{"formula": "monoclinic Li3AlGa2O6", "sg": "#12", "xc": "MACE-MPA-0 (machine-learned potential)", "bulk modulus B [GPa]": 138}
{"formula": "trigonal Zn3S2Te", "sg": "#156", "xc": "PBEsol", "bulk modulus B [GPa]": 65}